Compound, Space group, System, Method, Remark, Result
"Si0.5Ge0.5(100), with OH on each dimer's Si and H on its Ge, on alternate sides of the row", -, "(dimethylamino)trimethylsilane adsorbed, A = 1.22 nm² per cell", r²SCAN+rVV10, one random arrangement of the alloy, "change in the cell's dipole moment on adsorption (positive if its positive end points outward) 0.35 e Å; zero-point correction to the adsorption energy 0.04 eV; harmonic entropy of adsorption (250 °C, 1 bar) -189 J/(mol K)"
Ti(N(CH3)2)2(CH3)Cl adsorbed on Al-terminated γ-TiAl(110), -, -, r²SCAN+rVV10//rev-vdW-DF2, the same calculation in rev-vdW-DF2 missed its lab check; the slab's lower magnetic state isn't used, "formation energy (against Ti(s), CH4(g), NH3(g), HCl(g) and H2(g)) 0.02 eV"
reaction NiCp(NO)(g) + 4 SiH3Cl(g) → NiSi2(s) + 1/3 CpH(g) + 2 SiCl2(g) + 2/3 C2H2(g) + HCN(g) + CO(g) + 19/3 H2(g), -, -, rev-vdW-DF2, "this method missed its lab check, putting depositions too far uphill", electronic reaction energy 2.96 eV; reaction free energy with each gas at 1 bar (200 °C) -1.52 eV; reaction free energy with each gas at 1 bar (300 °C) -2.34 eV; reaction free energy with each gas at 1 bar (400 °C) -3.17 eV
gas-phase ion-pair dissociation e⁻ + NbFCl → NbCl⁺ + F⁻ + e⁻, -, -, r²SCAN-D4//ωB97X-D3(BJ), not checked against measurements, thermochemical threshold energy at 0 K 10.43 eV
gas-phase ion-pair dissociation e⁻ + TaOCl → TaCl⁺ + O⁻ + e⁻, -, -, PBE0-D3(BJ)//ωB97X-D3(BJ), not checked against measurements; a ground state's spin is unsure; lacks the spin-orbit correction, thermochemical threshold energy at 0 K 13.77 eV
wurtzite Al₀.₆₇Sc₀.₃₃N(0001) capacitor with short-circuited Ta(110) electrodes, -, "8 cation planes thick, ordered alloy with zigzag chains of the rarer cation, bcc Ta strained to fit the film, single domain", r²SCAN+rVV10, not checked against measurements, mean out-of-plane polar cation-anion offset in the bulk 0.50 Å
wurtzite GaN with Y on 16.7% of the cation sites, -, "(0001) film at +1% biaxial strain, one quasi-random Ga40Y8N48 cell, single domain", DFT (LDA), not checked against measurements, elastic constant C11 280 GPa; elastic constant C12 127 GPa; elastic constant C13 113 GPa; elastic constant C33 268 GPa; elastic constant C44 79 GPa
Ru5 cluster on Ta(110), -, "most stable structure located, not reacted with the substrate", r²SCAN+rVV10, this method missed its lab check, binding energy per atom against isolated adatoms (positive if bound) -0.13 eV; energy to detach one atom as an isolated adatom -0.16 eV; energy per atom relative to the bulk metal -0.11 eV; binding energy per atom against free atoms (positive if bound) 6.78 eV; energy to split into adsorbed clusters of 3 and 2 atoms 0.03 eV
amorphous In-Ga-Zn oxide (In:Ga:Zn = 2:3:1), -, "O atom (bonded to 2 Ga and 1 Zn at 1.81 to 1.95 Å), defect-free, quenched sample 2", HSE06 on r²SCAN geometries, such values missed their lab check; a learned potential made the glass, quadrupole coupling C_Q of ¹⁷O 4.36 MHz
cyclo[CH(Si)CHCHCHCH] adsorbed on Sc/Si-terminated ScSi(010) (axes c < a < b), -, -, r²SCAN+rVV10//rev-vdW-DF2, "the same calculation in rev-vdW-DF2 missed its lab check; some starts fell apart, so it may be short-lived", "formation energy (against SiH4(g), CH4(g) and H2(g)) 5.49 eV"
Al₃Li, "Pm3̄m, no. 221", Al vacancy, DFT-r2SCAN, -, relaxation volume (216-site supercell) -3.1 Å³; distance from the vacant site to the nearest Li atom 2.75 Å
amorphous ZrO2, -, one Ne atom, transition-state theory on r²SCAN+rVV10, not checked against measurements; a learned potential made the glass; uncertain by an order of magnitude or more; a real film may be far more permeable, "log10 of the permeability in mol/(m s Pa) (dilute gas, 25 °C, median over 5 cells) -64.7; log10 of the permeability in mol/(m s Pa) (dilute gas, 200 °C, median over 5 cells) -45.9; log10 of the permeability in mol/(m s Pa) (dilute gas, 400 °C, median over 5 cells) -36.4"